r²SCAN+rVV10 predicts that the reaction Ge-Se + H2 → Ge-H + H-Se of one molecule with one Ge-Se bond in amorphous GeSe2 (at one 2.53 Å bond picked for a low transition state, with the attacked Ge bonded to 3 Se, and the leaving Se to 2 Ge at an angle of 89° to the bond, in the product) (remark: a learned potential made the glass) has a partial charge of the attacked germanium from Bader analysis of 0.96 e, a QTAIM charge of the leaving Se atom of -0.16 e, an AIM charge on the attacking hydrogen atom from the reactant molecule of -0.26 e and a net atomic charge of the transferred H from Bader analysis of -0.04 e.